We ran r2SCAN on NbV2C (Cmcm) and found that its C11 is 471 GPa, its C12 is 156 GPa, its C13 is 158 GPa, its C22 is 410 GPa, its C23 is 175 GPa and its C33 is 451 GPa.